Computed values

With r²SCAN, we obtain for P diffusing along the (20-21)[1-210] STGB of hcp Ru (remark: this method missed its lab check) a substitutional P energy relative to the most stable P site there of 0.00 eV, an energy of the P–vacancy complex on Ru sites above the most stable P configuration there of 1.32 eV and an excess energy of interstitial or interstitialcy P over the most favorable P state there of 1.36 eV. With r²SCAN, we obtain for phosphorus diffusing along a symmetric Σ3 (111)[1-10] tilt boundary in FCC copper (remark: this method missed its lab check) a substitutional P energy relative to the most stable P site there of 0.00 eV, an energy of the P–vacancy complex on Cu sites above the most stable P configuration there of 0.89 eV and an excess energy of interstitial or interstitialcy P over the most favorable P state there of 2.25 eV.